formula, space group, case, theory, mean first-shell distance R for Al–Te pairs [angstrom], mean first-shell distance R for Ga–Te pairs [angstrom]
CuGa0.375Al0.625Te2, "I-42d, #122", randomly substituted solid solution, r2SCAN+rVV10, 2.63, 2.64